Simulation summary

## triclinic K2UCl6 in #2
r2SCAN+U results
width of the fully spin-polarized energy window below the VBM: 1.49 eV
energy separation between the spin-up and spin-down conduction band minima: 0.92 eV